First-principles data

We ran harmonic transition-state theory on rev-vdW-DF2 on the reaction Al(C2H5)3* → Al(C2H5)2* + C2H5* on Al-terminated RuAl(100) precovered with 4.7 C2H5 per nm² (1.07 nm² cell) (remark: this method missed its lab check on clean surfaces' barriers; the barrier may be too high, as the path starts above the reactants' lowest state; the layer rearranges into a higher form than its reference, and a lower one may exist; may be too fast, as any rise to the separated fragments isn't counted) and found that its log₁₀ of the forward rate constant kf (s⁻¹) at 200 °C is -7.4, its log₁₀ of the forward rate constant kf (s⁻¹) at 300 °C is -4.5, its log₁₀ of the forward rate constant kf (s⁻¹) at 400 °C is -2.4 and its log10 of the probability of reaction per impinging gas molecule at 300 °C, provided the layer does not block it is -16.9.
When N_O-N_O in α-Al2O3 (R-3c) (charge -1, spin 1/2, about C1 symmetry, nucleus: Al with 2 N at 1.84 to 1.99 Å and 4 O at 1.87 to 2.09 Å, 1.99 Å from the atom with the most spin) is calculated with DD-PBE0 on HSE06 geometries, the spin density integrated over the atom's Voronoi cell is 0.000 electrons.
When cubic ZrNi4Zn (F-43m) (r2SCAN structure) is calculated with HSE06 + Boltzmann transport with a constant mean free path (remark: the same calculation in r2SCAN missed its lab check), the Hall carrier concentration nH at 295 K (from the magnitude of the mean RH) is 2.97 ×10²² cm⁻³ and the ratio of Hall mobility to mean free path (in nm) at 295 K is 1.29 cm²/(V s).
When CH3N(CH2)CH2 on Al/Rh-terminated RhAl(110) is calculated with optB88-vdW//rev-vdW-DF2 (remark: the same calculation in rev-vdW-DF2 missed its lab check), the E_form (ref. CH4(g), NH3(g), H2(g)) is 2.52 eV.
When H_i diffusion in trigonal W2C (P-31m) (at the highest saddle for diffusion in three dimensions, H next to 4 W and 3 C) is calculated with DFT-r2SCAN, the shortest H-W interatomic distance is 1.76 Å, the shortest H-C interatomic distance is 2.09 Å, the H offset from the nearest ideal W position is 1.71 Å and the site-to-site distance d for the H jump is 2.71 Å.
We ran ωB97M-V//ωB97X-D3(BJ) on the gas-phase silylation Ru(C2H5)Cp(CO)2 + SiH4 → Ru(C2H5)(SiH3)(CO)2 + CpH (remark: not checked against measurements) and found that its activation enthalpy at 298 K relative to the separated reactants on the singlet surface is 182.4 kJ mol⁻¹.
We ran B2GP-PLYP-D3(BJ)//ωB97X-D3(BJ) on the gas-phase dissociative ionization e⁻ + CH2=CF → CF⁺ + CH2 + 2 e⁻ (parent molecule: 1-fluorovinyl radical) (remark: not checked against measurements) and found that its thermochemical threshold Eth(0 K) is 14.54 eV.
We ran r2SCAN on r2SCAN+rVV10 geometries on an unsupported 6-cation-layer HfO2 (001) slab cleaved from the antipolar Pbca phase (indexed on a 10.0 × 5.2 × 5.0 Å cell, with 2 H2O taken up on each face per 52 Å² cell) (remark: not checked against measurements; sensitive to the arrangement of H) and found that its abs. face-to-face vacuum-level offset is 0.39 eV.
When the splitting of surface-bound BOC(CH3)(CHC(CH3)(O)) into surface-bound acac and one B adatom on the (211) face of Rh (acac: acetylacetonate) is calculated with RPBE//rev-vdW-DF2 (remark: not checked against measurements), the reaction energy relative to isolated adsorbed species, without coadsorbate interactions is 0.03 eV.
We ran PBEsol ΔSCF on r2SCAN+rVV10 geometries on a C atom (bonded to O and 2 C; one of 4 alike) of gaseous bis(acetylacetonato)platinum (Pt(acac)2) (isolated molecule) (remark: its lab check passed, but lacked some of these elements) and found that its C 1s CEBE (vs. vacuum, calibrated to one measured line) is 291.95 eV and its C 1s CLS relative to C coordinated to 4 H in an isolated CH4 molecule is 1.11 eV.
We ran RPBE on rescaled r2SCAN geometries on a free-standing 0.8 nm thick (0001) film of MoP (P-6m2) (5 atomic layers, both faces Mo-terminated, with 5.5 F atoms/nm² adsorbed in an ordered layer on the top face, 300 K, current along [1-100]) (remark: not checked against measurements) and found that its ballistic conductance normalised to width is 7.17 G₀/nm, its conductance per unit cross-section in the ballistic limit is 0.695 ×10¹⁵ S/m², its ballistic conductance per area normalized to the bulk value is 1.16 and its ratio of electrical conductivity to that of the bulk for a common constant relaxation time is 0.498.
When the step in which adsorbed Ir(CH2CHCH2)(CO)3 and adsorbed O react to give adsorbed Ir(CH2CHCH)(CO)3 and adsorbed OH on Ir(111) is calculated with RPBE//rev-vdW-DF2 (remark: this method puts whole depositions too far uphill; a bond is so stretched that an adsorbate may be little more than its pieces; a ligand is bound by another atom than usual), the reaction energy relative to isolated adsorbed species, without coadsorbate interactions is 0.31 eV.
We ran ωB97M(2)//PBE0-D3(BJ) on the gas-phase reaction WOI4 → WOI3 + I (remark: not checked against measurements) and found that its ΔH_298K of reaction is 123.0 kJ mol⁻¹.
When an O atom (bonded to 2 Si at 1.62 to 1.63 Å with an angle of 132°; 4.6 Å into the amorphous Si4O5N2 from the interface) in a stack of Si4O5N2/Si(001) stack is calculated with HSE06 ΔSCF (remark: atoms' shifts narrowly missed their lab check; one small model of the interface), the O 1s XPS peak shift towards higher binding energy from the average position inside the amorphous Si4O5N2 is -0.01 eV.
We ran r2SCAN+rVV10 on Ti(NMe2)4 adsorbed on amorphous Si3N4 with 4.3 NH2 and 4.3 NH per nm² (coverage 0.86 per nm², intact) (remark: partly dissociated, with a bond stretched by over 18%; one small patch, and a learned potential made the glass; the surface is metastable, as it has a lower form; a bond of the surface opens) and found that its energy cost of deforming the surface to its adsorbed geometry is 2.76 eV, its adsorbate preparation energy is 1.76 eV, its interaction energy (E_int) of the distorted fragments, adsorbate and surface is -5.77 eV and its non-local dispersion part of the adsorption energy is -0.84 eV.
We ran r2SCAN-D4//rev-vdW-DF2 on solid Ti(C13H14)(OMe)(Me) (C13H14 has SMILES CC(C)(c1ccc[cH-]1)c1ccc[cH-]1) (molecular crystal, space group P21/c, 4 formula units per primitive cell, hypothetical packing copied from the Zr analogue) (remark: the same calculation in rev-vdW-DF2 missed its lab check on differences between like compounds) and found that its magnitude of the static lattice energy (vibrations neglected) is 99.8 kJ mol⁻¹, its sublimation enthalpy at 298 K, estimated as the static lattice energy magnitude minus 2RT is 94.9 kJ mol⁻¹ and its D4 term of the sublimation energy excluding zero-point and thermal effects is 62.3 kJ mol⁻¹.
When an isolated pair of neutral K and As atoms (lowest electronic state found, relative to the separate atoms) is calculated with scalar-relativistic PBE0 (remark: not checked against measurements), the V(r = 0.2 Å) is 11518.7 eV, the V(r = 0.25 Å) is 7032.4 eV, the V(r = 0.3 Å) is 4556.3 eV, the V(r = 0.35 Å) is 3121.0 eV, the V(r = 0.4 Å) is 2241.1 eV and the V(r = 0.45 Å) is 1641.8 eV.
When the gas-phase protolysis WH2Cp2 + HCOOH → WH2(HCOO)Cp + CpH is calculated with ωB97X-D3(BJ), the molar reaction entropy ΔrS at T = 298 K and p = 1 bar is 31.4 J/(mol K) and the zero-point vibrational energy contribution to the heat of reaction is -7.2 kJ mol⁻¹.
When the Ti_Sc defect in cubic Al3Sc (Pm-3m) (rich limits set by the pure elements or spontaneous vacancies, ignoring other compounds) is calculated with optB86b-vdW on r2SCAN geometries (remark: not checked against measurements), the E_sol(Ti), Al-rich, μ_Ti = E_bulk(Ti) is -1.48 eV and the E_sol(Ti), Sc-rich, μ_Ti = E_bulk(Ti) is 0.44 eV.
We ran r2SCAN+rVV10//rev-vdW-DF2 on the reaction 13 AlH(CH3)2(g) + TiF4(g) → Al3Ti(s) + 6 Al(CH3)3(g) + 4 Al(CH3)2F(g) + 13/2 H2(g) (remark: this method missed its lab check, putting depositions too far uphill) and found that its reaction energy from total electronic energies is -8.16 eV, its free energy of reaction, ΔGr, at 200 °C and a partial pressure of 1 bar for each gas is -8.13 eV, its free energy of reaction, ΔGr, at 300 °C and a partial pressure of 1 bar for each gas is -8.19 eV and its free energy of reaction, ΔGr, at 400 °C and a partial pressure of 1 bar for each gas is -8.25 eV.
We ran ωB97M-V//ωB97X-D3(BJ) on gaseous SnCl2(OPh) (name: dichloro(phenoxo)tin) (remark: not checked against measurements) and found that its EA (adiabatic) is 3.86 eV.
We ran DFT-r2SCAN on a Hf atom (bonded to 5 O at 2.02 to 2.33 Å and 1 Al at 2.99 Å; 2.6 Å into the monoclinic HfO2(001) from the electrode's outer plane) in a stack of Ti3AlC–monoclinic HfO2–Ti3AlC junction with all three layers (001)-oriented (remark: one small model of the interface; the stack's own moments are left out) and found that its topological (Bader) charge of Hf in the ground state is 2.35 e and its increase in electron population on the core-hole atom from states within about 1 eV of the Fermi energy is 0.58.
When O_Mo defect at a depth of 2.3 Å in Mo/Si-terminated tetragonal MoSi2(110) (O relaxes off the site) is calculated with rev-vdW-DF2 (remark: this method missed its lab check on pure metals), the formation energy of substitutional O on the Mo site relative to H2O(g) − H2(g) and Mo(s) is 3.40 eV and the segregation energy relative to the equivalent site 4.6 Å below the surface (negative if this site is favored) is -0.31 eV.
When hexagonal LuNiAl (P-62m) (r2SCAN structure) is calculated with LAK, the ballistic conductance per unit area across the (0001) plane is 0.808 ×10¹⁵ S/m², the ballistic conductance per unit area across the (10-10) plane is 0.457 ×10¹⁵ S/m², the ballistic conductance per unit area across the (11-20) plane is 0.467 ×10¹⁵ S/m² and the ballistic conductance per unit area across the (10-11) plane is 0.792 ×10¹⁵ S/m².
We ran r2SCAN+rVV10 on S substituting for Si at the coincidence interface of tetragonal MoSi2(110) with two sheets of graphene (most stable site, one solute atom per 0.71 nm², matched at 4:13 surface cells, rotated by 13.9°, graphene strained by 2.1% and 1.8%) (remark: an idealized interface, with no sites tried inside the graphene) and found that its nearest Si neighbour distance from the S solute is 2.10 Å, its nearest Mo neighbour distance from the S solute is 2.45 Å, its net Bader charge of the S solute is -1.18 e and its Voronoi atomic volume of segregated S is 18.6 Å^3.
When a Zn atom (bonded to 5 O; 3.75 Å from the defect) at interstitial H (charge -1; as a hydroxyl; nearest metals Zn at 2.4 Å, Zn at 2.5 Å, Ga at 2.5 Å, Ga at 2.8 Å and In at 3.2 Å) in amorphous oxide with a metal composition of In:Ga:Zn = 1:1:4 is calculated with LAK on r2SCAN geometries (remark: such values missed their lab check; a learned potential made the glass; it may ionize in a larger cell; metals trap two of the electrons, and in HSE06 such forms are almost never as stable as charge +1; includes a lasting rearrangement of the glass; the sign means little, as η is near 1), the ⁶⁷Zn quadrupole coupling constant (C_Q) is -23.5 MHz.
When cubic MgO (Fm-3m) (in shear on (111) along [-1-12], other stresses relaxed) is calculated with DFT-r2SCAN (remark: not checked against measurements; in r2SCAN an instability sets in before the peak), the engineering shear strain γ at the ideal shear strength is 28 %.
When SiH3OH_ads on molybdenum (321) is calculated with optB88-vdW//rev-vdW-DF2 (remark: the same calculation in rev-vdW-DF2 missed its lab check on binding energies; some starts fell apart, so it may be short-lived), the ΔG_ads (harmonic approximation, 200 °C, 10 Pa) is -0.93 eV, the ΔG_ads (harmonic approximation, 300 °C, 10 Pa) is -0.66 eV and the ΔG_ads (harmonic approximation, 400 °C, 10 Pa) is -0.38 eV.
We ran scalar-relativistic r2SCAN on an isolated pair of neutral Cl atoms (lowest electronic state found) and found that its HOMO level at 1.6 Å separation is -6.42 eV, its HOMO level at 1.8 Å separation is -7.10 eV and its HOMO level at 2 Å separation is -7.62 eV.
We ran DFT-r2SCAN on a Ga atom (bonded to 4 O; 2.54 Å from the defect) at interstitial H (charge +1; as a hydroxyl; nearest metals Ga at 2.4 Å, Ga at 2.5 Å, Ga at 2.5 Å, Zn at 2.6 Å and Zn at 2.7 Å) in amorphous Ga-Zn oxide (Ga:Zn = 1:1) (remark: not checked against measurements; a learned potential made the glass; without the cell's charged background, about 0.2 eV higher per unit of positive charge; with the core hole its sign may differ) and found that its Ga 1s BE shift (initial state only) vs. mean Ga BE of the defect-free film is 0.43 eV and its initial-state chemical shift of the Ga 1s XPS binding energy from the same atom's defect-free value is 0.42 eV.
When AlMe3 adsorbed on zinc-blende ZnS(110), with one H2S for each top Zn, a third of them split into SH and H (coverage 0.82 per nm², intact) is calculated with ωB97M-V//r2SCAN+rVV10 (remark: not checked against measurements), the adsorption energy referenced to ½ (AlMe3)2 is -0.52 eV.
When the etch step (*Ge)GeCl3 + HCl(g) → *GeH + GeCl4(g) (HCl breaking the last Ge-Ge back bond; once the site has reacted with 2 HCl) on Ge(100)-(2×1) slab fully Cl-capped at the dimers, one Cl per dimer atom (1.28 nm² cell) is calculated with r2SCAN+rVV10 (remark: includes the strain of a crowded layer), the length of the Ge–H bond formed in the reaction, in the product geometry is 1.53 Å.